When Cu2InAlTe4 [I-4] (temperature: 300) is calculated with DFT-PBEsol, the maximum directional κ_lat at room temperature from the phonon BTE with PBEsol force constants is 8.75 W/m-K, the average lattice thermal conductivity of the isotopically pure crystal at room temperature (BTE, PBEsol) is 8.58 W/m-K, the four-phonon scattering fraction for heat-carrying phonons at room temperature (BTE, PBEsol) is 18.4 %, the phonon mean free path at 50% cumulative lattice thermal conductivity at room temperature (BTE, PBEsol) is 190.6 nm, the phonon thermal conductivity in the a direction at room temperature from the BTE with PBEsol force constants is 8.75 W/m-K and the b-axis lattice thermal conductivity κ_lat at room temperature (PBEsol, phonon BTE) is 8.75 W/m-K. We ran r²SCAN's bands fitted to HSE06's (with spin-orbit coupling) on Cd2Sn2AsP3 [C2] and found that its bandgap of the input band structure (HSE06 with SOC) is 0.93 eV.